Calculations on Cs2SrMnBr6 in Fm-3m with r2SCAN meta-GGA yield a maximum local spin moment of 4.610 Bohr magnetons.